According to r2SCAN+rVV10, NaTl4O2Br [No. 15] has a ΔEf of -0.89 eV per atom.
According to r2SCAN+U, MgFeOF3 [No. 9] has a ΔEf of -2.93 eV per atom.